Simulation summary

r²SCAN+rVV10 gives rutile TiO2 with 1 Zn for Ti and 1 O vacancy in 16 formula units (lowest arrangement found, stress-free, space group Cm, the ideal rutile cell's axes a ≤ b) (remark: not checked against measurements; the cell is polar, so this may be a frozen ferroelectric's response; undoped rutile TiO2 comes out much too soft; includes local shifts around the defects) an ionic polarization from formal charges of 9.1 μC/cm².
r²SCAN gives an O atom (bonded to 3 In and 1 Zn; to 3 In without the defect; 3.01 Å from the defect) at interstitial H (charge -1; as H on metal; nearest metals Zn at 1.7 Å, In at 1.9 Å, Ga at 3.1 Å, Ga at 3.4 Å and Zn at 3.4 Å) in amorphous InGaZnO4 of low density (5.53 g/cm³) (remark: not checked against measurements; a learned potential made the glass; usually not the lowest form at this charge; without the cell's charged background, about 0.2 eV higher per unit of positive charge; with the core hole its sign may differ) an initial-state O 1s binding-energy shift (relative to its element's mean in the defect-free film) of -0.09 eV and an initial-state O 1s binding-energy shift (relative to the same atom without the defect) of -0.02 eV.